8H-SiC (P6_3mc) (+1% biaxial strain parallel to (0001), zero out-of-plane strain) was studied in DFT-PBEsol, where its strain energy equals 3.780 meV atom⁻¹ and its half-trace of the in-plane stress tensor (compression negative) equals 5.808 GPa.